DFT results

Q: What does ωB97M-V/C-PCM//B3LYP-D4 with no outer waters and a literature proton hydration energy give for the dissociation of aqueous [RuO(O2)(OH)2(H2O)] into H⁺ and [RuO(O2)(OH)3]⁻ (ligand, in any protonation state: peroxide) (remark: the same calculation in ωB97M-V/SMD missed its lab check; a ligand is largely a radical, so the oxidation state is only formal)?
A: The acid dissociation constant (pKa) at 25 °C is -1.1.

Task: estimate the transition-state theory on r2SCAN+rVV10 result for the reaction N-H* + SiMe3(NMe2) → N-SiMe3* + HNMe2 (SiMe3(NMe2) = (dimethylamino)trimethylsilane) on SiO2(101) (α-cristobalite, NH2 coverage 4.9 nm⁻²) (1.63 nm² supercell, gas pressure 10 Pa) (remark: this method missed its lab check on sticking probabilities; the slab has a lower form; the surface is metastable, as it has a lower form).
Answer: log10 of the net rate per site in s⁻¹ at 150 °C, ignoring competing reactions -11.2, log10 of the net rate per site in s⁻¹ at 250 °C, ignoring competing reactions -9.5, log10 of the net rate per site in s⁻¹ at 350 °C, ignoring competing reactions -8.4 and log10 of the net rate per site in s⁻¹ at 450 °C, ignoring competing reactions -7.6

Q: What does r2SCAN+rVV10 give for an unsupported (011) nanosheet comprising 12 cationic layers of orthorhombic Pca21-ZrO2 (c as the polar axis, uptake of 3 H2O per surface plus transfer of 1 H⁺ from the positive to the negative surface, cell area 38 Å²) (remark: not checked against measurements)?
A: The surface energy σ (mean of both faces, relative to the crystal and free H2O at 0 K) is -0.08 J/m^2, the total energy referenced to the bulk monoclinic (P21/c) crystal and isolated H2O molecules at T = 0 K is 19.7 meV per cation and the polymorph energy of the bulk from which the slab was cut, measured from the monoclinic (P21/c) bulk is 34.8 meV per cation.

Task: estimate the DFT-r2SCAN result for monoclinic hafnium(IV) oxide (space group P2_1/c, no. 14) (baddeleyite, a < b < c, β = 100°, uniaxial tensile stress along [10-1]).
Answer: separation of the hafnium–oxygen neighbours most extended by the load at 0% applied tensile strain 2.163 Å, separation of the hafnium–oxygen neighbours most extended by the load at 1% applied tensile strain 2.166 Å, separation of the hafnium–oxygen neighbours most extended by the load at 2.5% applied tensile strain 2.173 Å, separation of the hafnium–oxygen neighbours most extended by the load at 5% applied tensile strain 2.194 Å, separation of the hafnium–oxygen neighbours most extended by the load at 7.5% applied tensile strain 2.227 Å and separation of the hafnium–oxygen neighbours most extended by the load at 8.8% applied tensile strain 2.256 Å

Task: estimate the LAK on r2SCAN geometries result for a Ga atom (bonded to 4 O at 1.82 to 1.87 Å) in amorphous InGaZnO4 quenched at 3 K/ps (quenched sample no. 8, free of defects) (remark: such values missed their lab check; a learned potential made the glass; the sign means little, as η is near 1).
Answer: quadrupole interaction constant C_Q of the ⁷¹Ga nucleus -13.6 MHz

Task: estimate the transition-state theory on optB88-vdW//r2SCAN+rVV10 (no better than guessing on published processes) result for the initial uptake of tetrakis(dimethylamido)hafnium after the inhibitor butanal (100 Pa; a layer with a one-molecule gap in each cell wherever it stays) on bare Ru(0001) as against amorphous HfO2 with 6.7 × 10¹⁴ OH/cm² (gas-phase precursor at a pressure of 10 Pa) (remark: r2SCAN+rVV10 missed its lab check on sticking probabilities; first steps on ideal surfaces, not a film's selectivity; one patch of a glass that a learned potential made; the limits are for a further step that takes 1 s or no time; this approach missed its lab check on selectivity; uptake on HfO2 is rough; uptake on Ru(0001) may be too high).
Answer: lower limit of log10 of the uptake-rate ratio Ru(0001)/HfO2 at 150 °C -1.5, lower limit of log10 of the uptake-rate ratio Ru(0001)/HfO2 at 250 °C -5.7, lower limit of log10 of the uptake-rate ratio Ru(0001)/HfO2 at 350 °C -6.5, log10(uptake rate on Ru(0001) / uptake rate on HfO2) at 150 °C, upper limit 0.0, log10(uptake rate on Ru(0001) / uptake rate on HfO2) at 250 °C, upper limit 0.0 and log10(uptake rate on Ru(0001) / uptake rate on HfO2) at 350 °C, upper limit -0.8

Task: estimate the PBEsol on HSE06 geometries result for Mn_Ga in β-gallium sesquioxide (space group C2/m, no. 12) (charge +1, spin 3/2, on the Ga site with 6 O at a mean 2.00 Å, about Cs symmetry, nucleus: Mn with 6 O at 1.87 to 1.97 Å, part of the defect and with the most spin) (remark: not checked against measurements).
Answer: nuclear quadrupole coupling constant of ⁵⁵Mn 9.11 MHz

Q: What does ωB97M-V//ωB97X-D3(BJ) give for the gas-phase dissociation GaMe2Cl⁻ → GaMe2⁻ + Cl (remark: not checked against measurements)?
A: The ΔE of dissociation at 0 K is 4.14 eV.

Q: What does harmonic transition-state theory on optB88-vdW//rev-vdW-DF2 give for splitting of CHCHC* into CHC* + CH* on the mixed nitrogen/titanium-terminated TiN(100) surface (remark: the same calculation in rev-vdW-DF2 missed its lab check on barriers)?
A: The lg(k_fwd/s⁻¹) at 200 °C is -5.9, the lg(k_fwd/s⁻¹) at 300 °C is -2.6, the lg(k_fwd/s⁻¹) at 400 °C is -0.3 and the log10 of the reverse reaction rate per site in s⁻¹ at unit coverages and 300 °C is 5.6.

Q: What does PBEsol (partly with r2SCAN force constants) + T-matrix and Boltzmann transport give for P_i in aluminium nitride (defects of charge -1 at 1 × 10²⁰ cm⁻³, no scattering by free electrons or holes) (remark: the same calculation in r2SCAN missed its lab check on dopants that give free carriers; the defect's scattering is probably a little low)?
A: The average rate of phonon scattering by defects at 2 THz is 20 ns⁻¹, the average rate of phonon scattering by defects at 3 THz is 190 ns⁻¹, the average rate of phonon scattering by defects at 4 THz is 230 ns⁻¹, the average rate of phonon scattering by defects at 6 THz is 160 ns⁻¹, the average rate of phonon scattering by defects at 8 THz is 180 ns⁻¹ and the average rate of phonon scattering by defects at 12 THz is 160 ns⁻¹.

Task: estimate the r2SCAN-D4//ωB97X-D3(BJ) result for gaseous Nb(NtBu)F⁻ (quartet, anion of: (tert-butylimido)fluoroniobium) (remark: the doublet is spin-contaminated, so the true gap may differ much; a ground state's spin is unsure).
Answer: ΔEel(quartet → doublet) 0.23 eV

Q: What does RPBE//r2SCAN+rVV10 give for the reaction pyridine → C5H5N* (in which its C bonds to the surface's O) on disordered RuO2 adlayer on Ru(0001) with surface OH coverage of 3.8 per nm² (model of native RuOx on Ru) (supercell area of 1.57 nm²) (remark: r2SCAN+rVV10 missed its lab check on barriers; a higher saddle may lie on the way; includes a rearrangement of the surface; its electronic state is in doubt; one patch of a glass that a learned potential made)?
A: The activation energy from the adsorbed state is 1.93 eV.

Q: What does DFT-PBEsol give for interstitial H in a stack of orthorhombic Hf0.5Zr0.5O2 between TiN(111) electrodes (within the electrode, d = 2.6 Å from interface 1, 6.3×10¹³ cm^-2) (remark: one site in one model; not checked against measurements)?
A: The formation energy with the electron reservoir at the electrode Fermi level and H2 molecules as the atomic reservoir is 1.93 eV.

Task: estimate the transition-state theory on optB88-vdW//r2SCAN+rVV10 result for the reaction nPrCOOH → C4H7O2* + H* (by O-H scission; nPrCOOH = butanoic acid) on clean Ru(0001) (1.01 nm² supercell, gas pressure 10 Pa) (remark: r2SCAN+rVV10 missed its lab check on sticking probabilities; with estimated vibrations).
Answer: Arrhenius activation energy of the reaction from the adsorbed state at 250 °C 0.25 eV, base-10 logarithm of the unimolecular rate constant from the adsorbed state in s⁻¹ at 250 °C 10.6, log10 of the rate constant of the reverse reaction in s⁻¹ at 250 °C 0.9 and log10 γ (γ = reaction probability per collision) at 250 °C 0.0

Q: What does harmonic transition-state theory on RPBE//rev-vdW-DF2 give for the elementary step CCN* → CN* + C* on CoSi2(111) with Si termination?
A: The lg(k_fwd/s⁻¹) at 200 °C is -1.7, the lg(k_fwd/s⁻¹) at 300 °C is 0.9 and the lg(k_fwd/s⁻¹) at 400 °C is 2.7.

Task: estimate the DFT-r2SCAN result for an In atom (bonded to 6 O; to 5 O without the defect; 3.65 Å from the defect) at an O vacancy holding one H (charge -1; as H on metal; the missing O was bonded to 3 In; nearest metals In at 1.8 Å, In at 1.9 Å, In at 2.2 Å, In at 3.5 Å and In at 3.5 Å) in amorphous In2O3 (remark: such values missed their lab check, which had only other elements; a learned potential made the glass; it may ionize in a larger cell; metals trap two of the electrons, and in HSE06 such forms are almost never as stable as charge +1).
Answer: ¹¹⁵In NQCC (C_Q) -158 MHz and asymmetry parameter of the nuclear quadrupole interaction 0.70